Computed values

one adsorbed Ge atom on the bare (10-10) surface of GaN by transition-state theory on PBEsol with r2SCAN+rVV10's prefactor (remark: the same calculation in r2SCAN+rVV10 missed its lab check on barriers; the adatom is metastable, as it's lower once it enters or rearranges the surface) => hopping rate per path in the easiest direction at 25 °C 31000 s⁻¹, hopping rate per path in the easiest direction at 100 °C 1.3e+06 s⁻¹, hopping rate per path in the easiest direction at 250 °C 9.7e+07 s⁻¹, hopping rate per path in the easiest direction at 400 °C 1.1e+09 s⁻¹